compound & symmetry & case & functional & remark & result & expt. \\
\hline
orthorhombic Ba2SnOS3 & #71 & - & PBEsol+U & - & frequency of the lowest Γ-point optical mode (negative values denote imaginary frequencies) -68.37 1/cm & - \\
orthorhombic InGa2AlAs4 & #25 & +1.6% biaxial strain in the (001) plane, other dimensions held & HSE06 hybrid DFT & - & frequency of the lowest Γ-point optical mode (negative values denote imaginary frequencies) 59.56 1/cm & - \\
monoclinic CsK2RbAu2P2 & #6 & +2% biaxial strain in the (001) plane & r2SCAN meta-GGA & - & frequency of the lowest Γ-point optical mode (negative values denote imaginary frequencies) 31.83 1/cm & - \\
monoclinic Sr2MgAlIn2 & #8 & +2.25% uniaxial strain along [010], other dimensions held & r2SCAN meta-GGA & - & frequency of the lowest Γ-point optical mode (negative values denote imaginary frequencies) 64.11 1/cm & - \\
MgLaAu2Zn2 & P-3m1 & - & vdW-DF2 & - & frequency of the lowest Γ-point optical mode (negative values denote imaginary frequencies) 37.45 1/cm & - \\
Al3PAs2 & I-4m2 & +0.8% biaxial strain in the (110) plane & GFN1-xTB (tight binding) & - & frequency of the lowest Γ-point optical mode (negative values denote imaginary frequencies) 62.28 1/cm & - \\
Ba2SrCd2 & P-3m1 & - & HSE06 hybrid DFT & - & frequency of the lowest Γ-point optical mode (negative values denote imaginary frequencies) 52.24 1/cm & - \\
monoclinic Rb2PdAsP & #11 & +2.4% biaxial strain in the (001) plane & r2SCAN meta-GGA & - & frequency of the lowest Γ-point optical mode (negative values denote imaginary frequencies) 35.84 1/cm; one-third of the trace of the high-frequency dielectric tensor 6.460; directionally averaged long-wavelength refractive index 2.542 & - \\
tetragonal BeZn4STe4 & #82 & - & DFT (PBEsol) & - & frequency of the lowest Γ-point optical mode (negative values denote imaginary frequencies) 66.89 1/cm; one-third of the trace of the high-frequency dielectric tensor 8.237; directionally averaged long-wavelength refractive index 2.870; signed birefringence (nε − nω) 0.015 & - \\
trigonal SrMgAl2Ge2 & #164 & - & PET-OMAD-S (machine-learned potential) & - & frequency of the lowest Γ-point optical mode (negative values denote imaginary frequencies) 110.5 1/cm & - \\
hexagonal hafnium disilicide (HfSi2) & #180 & - & HSE06 hybrid DFT & - & frequency of the lowest Γ-point optical mode (negative values denote imaginary frequencies) 103.4 1/cm & - \\
tetragonal Mg5SSe4 & #139 & +1.5% biaxial strain in the (001) plane, other dimensions held & r2SCAN meta-GGA & - & frequency of the lowest Γ-point optical mode (negative values denote imaginary frequencies) 69.52 1/cm; one-third of the trace of the high-frequency dielectric tensor 5.580; directionally averaged long-wavelength refractive index 2.362; signed birefringence (nε − nω) -0.012 & - \\
tetragonal InGaAl2Sb4 & #115 & - & DFT (PBEsol) & - & frequency of the lowest Γ-point optical mode (negative values denote imaginary frequencies) 39.57 1/cm & - \\
rhombohedral cadmium selenide (CdSe) & #160 & - & Stillinger-Weber (force field) & - & frequency of the lowest Γ-point optical mode (negative values denote imaginary frequencies) 41.10 1/cm & - \\
trigonal Zn3Hg3Se5Te & #156 & - & PET-OMAD-S (machine-learned potential) & - & frequency of the lowest Γ-point optical mode (negative values denote imaginary frequencies) 17.58 1/cm & - \\
rhombohedral cesium hexafluoroosmate(V) (CsOsF6) & #166 & - & r2SCAN meta-GGA & - & frequency of the lowest Γ-point optical mode (negative values denote imaginary frequencies) -37.87 1/cm & - \\
orpiment (arsenic trisulfide) & #14 & - & DFT-LDA & doubtful: it relaxed to a cell whose proportions differ from the given one's by over 8% & frequency of the lowest Γ-point optical mode (negative values denote imaginary frequencies) 31.09 1/cm & - \\
tetragonal YTaAs & #139 & - & HSE06 hybrid DFT & - & frequency of the lowest Γ-point optical mode (negative values denote imaginary frequencies) 121.2 1/cm & - \\
tetragonal ZrTa3Si4Te4 & #107 & +2.4% biaxial strain in the (001) plane, other dimensions held & rVV10 & - & frequency of the lowest Γ-point optical mode (negative values denote imaginary frequencies) 64.03 1/cm & - \\
trigonal MgCd3Zn2Se6 & #156 & +2.4% biaxial strain in the (11-20) plane & HSE06 hybrid DFT & - & frequency of the lowest Γ-point optical mode (negative values denote imaginary frequencies) 24.59 1/cm & - \\
monoclinic calcium metatantalate (CaTa2O6) & #12 & - & SevenNet-l3i5 (machine-learned potential) & - & frequency of the lowest Γ-point optical mode (negative values denote imaginary frequencies) 104.3 1/cm & - \\
B1 indium nitride & - & -2.4% biaxial strain in the (110) plane, other dimensions held & GFN1-xTB (tight binding) & - & frequency of the lowest Γ-point optical mode (negative values denote imaginary frequencies) 268.6 1/cm & - \\
tetragonal WPtCu & #129 & +2% biaxial strain in the (110) plane, other dimensions held & DFT (PBEsol) & - & frequency of the lowest Γ-point optical mode (negative values denote imaginary frequencies) 46.34 1/cm & - \\
scheelite-type BaWO4 & I41/a & - & r2SCAN meta-GGA & - & frequency of the lowest Γ-point optical mode (negative values denote imaginary frequencies) 62.16 1/cm; one-third of the trace of the high-frequency dielectric tensor 3.267; directionally averaged long-wavelength refractive index 1.808; signed birefringence (nε − nω) -0.001 & refractive index 1.84 (tetragonal, at 1064 nm) \\